Computed values

crystal & symmetry & case & method & remark & computed band gap [eV] \\
\hline
YbFeSiO5 & P-1 & - & r²SCAN & - & 0.00 \\
BaCoRuH6 & Cc & - & r2SCANh & - & 2.13 \\
SrCa2BiN3 & Cmm2 & - & r²SCAN & - & 0.00 \\
K3NaAg4(NO3)4F4 & Pm & start: r²SCAN & GW (G0W0@r2SCAN) & - & 5.08 \\
holmium oxybromide (HoOBr) & R-3m & - & HSE06 & 4f levels left out & 4.89 \\
Mg11V5O16 & P4/mmm & - & r2SCAN+U & - & 1.92 \\
Li2CoP4O12 & P2/c & - & HSE06 & - & 5.05 \\
Nb4Cr3Cu3 & P4/mmm & - & r²SCAN & - & 0.00 \\
V3AlN & Cmcm & - & HSE06 & - & 0.00 \\
CdAl3Sb5 & P21 & - & r2SCAN+rVV10 & - & 1.06 \\
Al5Ta2V3O14N2 & P1 & - & HSE06 & - & 2.64 \\
AlO(NO3) & Pnma & - & HSE06 & - & 4.85 \\